Computed values

Calculations on the ligand transfer Cl* + SiI(CH3)3 → I* + SiCl(CH3)3, which hands I to a top Cu atom (originally bonded to 3 Cl) on CuCl(110) (1.60 nm² surface cell) with transition-state theory on rev-vdW-DF2//r2SCAN+rVV10 (remark: r2SCAN+rVV10 missed its lab check on barriers; the whole slab distorted, so it may not be the real surface) yield a log10 of the rate of crossing the barrier in s⁻¹ (from the gas at 1 Torr, per free site, 150 °C) of -5.3, a log10 of the rate of crossing the barrier in s⁻¹ (from the gas at 1 Torr, per free site, 250 °C) of -4.2, a log10 of the rate of crossing the barrier in s⁻¹ (from the gas at 1 Torr, per free site, 350 °C) of -3.5, a log10 of the rate constant of crossing the barrier in s⁻¹ (from the adsorbed state, 150 °C) of 0.0, a log10 of the rate constant of crossing the barrier in s⁻¹ (from the adsorbed state, 250 °C) of 2.3 and a log10 of the rate constant of crossing the barrier in s⁻¹ (from the adsorbed state, 350 °C) of 3.9.

Calculations on the gas-phase ligand exchange Sc(Me-amd)3 + AlH3 → ScH(Me-amd)2 + AlH2(Me-amd) (Me-amd: N,N'-dimethylacetamidinate) with PBE0-D3(BJ)//ωB97X-D3(BJ) (remark: not checked against measurements) yield a reaction enthalpy at 298 K of -11.8 kJ/mol.

Calculations on an ordered monolayer of the alcohol C8H18O (R-OH → RO* + H*, R = octyl, H* on a surface anion) on adsorbate-free rutile-type SnO2(110) with BEEF-vdW on rev-vdW-DF2 geometries (remark: this kind of calculation missed its lab check; sensitive to the slab's thickness; at one density or more, protons moved, so the layer isn't quite the equation's product) yield a packing density with the lowest energy per molecule (out of 2.33, 3.11 and 4.66) of 2.33 molecules/nm².

With r2SCAN, we obtain for Cr at the Σ5 (310)[001] symmetric tilt grain boundary in bcc Mo (substituting on the most compressed Mo site, one solute atom per 0.78 nm²) (remark: this method missed its lab check) a segregation energy from a substitutional site in bulk Mo (negative if bound) of -0.01 eV.

With PBEsol on HSE06 geometries, we obtain for a Sb_Hf center in zircon-type hafnium orthosilicate (charge -2, spin 1/2, about D2d symmetry, nucleus: Sb with 4 O at 2.25 Å, part of the defect and with the most spin) (remark: this charge is never the stable one; the isotropic part lacks core polarization; in a test radical the isotropic part was over 25% off the all-electron value) an isotropic ¹²¹Sb hyperfine coupling a of -343 MHz and an axial ¹²¹Sb hyperfine coupling b (A∥ = a + 2b) of 508 MHz.

Calculations on the Ga_Al defect near the Al2O3-on-GaN(0001) interface (4.9 Å inside the a-Al2O3 layer, measured from interface 2 with the N-face (000-1) of GaN, site bonded to 5 O atoms) with r2SCAN (remark: one site in one model; shallow levels aren't counted) yield a stable charge across the gap of GaN of 0.00 e.

With G0W0@ωB97X-D3(BJ)//ωB97X-D3(BJ), we obtain for gaseous FeCp(OH) (name: (cyclopentadienyl)(hydroxo)iron) (remark: not checked against measurements) a binding energy of occupied level 1 (counted from the highest, with levels of like energy grouped) of 8.1 eV, a binding energy of occupied level 2 (counted from the highest, with levels of like energy grouped) of 8.2 eV, a binding energy of occupied level 3 (counted from the highest, with levels of like energy grouped) of 8.4 eV, a binding energy of occupied level 4 (counted from the highest, with levels of like energy grouped) of 9.2 eV, a binding energy of occupied level 5 (counted from the highest, with levels of like energy grouped) of 10.4 eV and a binding energy of occupied level 6 (counted from the highest, with levels of like energy grouped) of 10.6 eV.

Calculations on an O atom (bonded to 3 In and 1 Ga; 3.32 Å from the defect) at interstitial H (charge -1; as H on metal; nearest metals Ga at 1.8 Å, In at 1.9 Å, Ga at 2.5 Å, Ga at 2.9 Å and Ga at 3.1 Å) in amorphous In-Ga-O with In:Ga = 2:1 with r2SCAN (remark: not checked against measurements; a learned potential made the glass; usually not the lowest form at this charge; without the cell's charged background, about 0.2 eV higher per unit of positive charge; with the core hole its sign may differ) yield an initial-state O 1s binding-energy shift (relative to its element's mean in the defect-free film) of 0.33 eV and an initial-state O 1s binding-energy shift (relative to the same atom without the defect) of 0.03 eV.

With HSE06 ΔSCF on r2SCAN geometries, we obtain for a nearest-neighbor C_N–Li_Al pair in aluminium nitride (AlN) (charge -1, atom: C with 3 Al at 1.93 Å and 1 Li at 2.49 Å, part of the defect) (remark: such values missed their lab check) a core-level C 1s binding-energy shift (relative to C on N's site at charge -1) of 2.85 eV.

Calculations on Cu on Zn's site next to S on O's site in wurtzite ZnO (P63mc) (in its lowest form at each charge) with r2SCAN (remark: not checked against measurements) yield a transition level above valence band (+1/0) of 0.17 eV, a pressure coefficient of the transition level's height above the valence band (+1/0) of -6 meV/GPa and a pressure coefficient of the transition level's depth below the conduction band (+1/0) of 17 meV/GPa.

Calculations on Cr on Ti's site in anatase TiO2 (I41/amd) (charge +1, spin 1/2, about Cs symmetry, nucleus: Cr with 6 O at 1.63 to 2.07 Å, part of the defect and with the most spin) with HSE06 (remark: transition-metal guests' couplings missed their lab check; the orbital term is left out, and may be large) yield a principal ⁵³Cr hyperfine value (smallest in size) of 1.83 MHz, a principal ⁵³Cr hyperfine value (middle in size) of 5.17 MHz, a principal ⁵³Cr hyperfine value (largest in size) of 85.3 MHz and a core-polarization part of the isotropic ⁵³Cr hyperfine coupling of 66.8 MHz.

With RPBE on r2SCAN geometries, we obtain for interstitial Y in amorphous Ru37Ta37N26 (geometry-optimized from the largest cavities, site average) (remark: not checked against measurements; a learned potential made the glass) a solution energy (against bulk Y) of -0.49 eV.